1. otherwise chlorine-terminated Si(001)-2×1 surface, reaction C2H4(g) → C2H4* (addition to dangling bonds; one C atom bonds to each site) at the two atoms of one dimer (bare Si and bare Si), simulation cell of area 2.36 nm²: RPBE//r2SCAN+rVV10 (remark: not checked against measurements) E$_{ads}$ before reaction (negative = bound) -0.23 eV, energy of reaction from isolated reactants to product -1.80 eV
2. a-SiO$_{2}$ slab with a trimethylsilyloxy surface density of 2.1/nm² and a surface OH density of 2.1/nm², etch step (*O)3Si(OSi(CH3)3) + HCl(g) → (*O)2SiCl(OSi(CH3)3) + *OH (HCl breaking the Si-O back bond), at the silicon atom originally bound to oxygen at 1.59, 1.61, 1.65 and 1.65 Å, with the 1.65 Å bond being cleaved, 1.45 nm² slab model: HSE06-D3(BJ)//r2SCAN+rVV10 with a CCSD(T) cluster correction (remark: not checked against measurements; one patch of a glass that a learned potential made; one site of one small amorphous model) E$_{ads}$ of the reactant (negative if bound) -0.35 eV, E(product) − E(separated reactants) -0.81 eV